Computed values

Calculations on NaZrPO<sub>5</sub> in C2/c, no. 15 (+3.6% biaxial strain in the (001) plane) with hybrid DFT (HSE06) yield a calculated energy band gap of 5.85 eV.
With hybrid DFT (HSE06), we obtain for sodium lithium gold carbide (Na<sub>2</sub>LiAu<sub>3</sub>C<sub>6</sub>) in R32, no. 155 a calculated energy band gap of 2.85 eV.